Computed values

transition-state theory on PBEsol run on single Cu adatom at an Ti-substituted close-packed step of Cu(100), with every second edge atom replaced by Ti (remark: the same calculation in r2SCAN+rVV10 missed its lab check on barriers; the added element's arrangement is assumed) finished: terrace diffusion hop rate per path at 25 °C = 16 s⁻¹, terrace diffusion hop rate per path at 100 °C = 3100 s⁻¹, terrace diffusion hop rate per path at 250 °C = 1.2e+06 s⁻¹, terrace diffusion hop rate per path at 400 °C = 3.4e+07 s⁻¹
transition-state theory on r2SCAN+rVV10 with PBEsol's prefactor run on single Ir atom adsorbed at an A-type, square-microfaceted step of Rh(111) (remark: this method missed its lab check on barriers; the adatom is metastable, as it's lower once it enters or rearranges the surface; the slab's magnetism may be an artefact) finished: terrace diffusion hop rate per path at 25 °C = 2.6e+08 s⁻¹, terrace diffusion hop rate per path at 100 °C = 1.6e+09 s⁻¹, terrace diffusion hop rate per path at 250 °C = 1.3e+10 s⁻¹, terrace diffusion hop rate per path at 400 °C = 4.1e+10 s⁻¹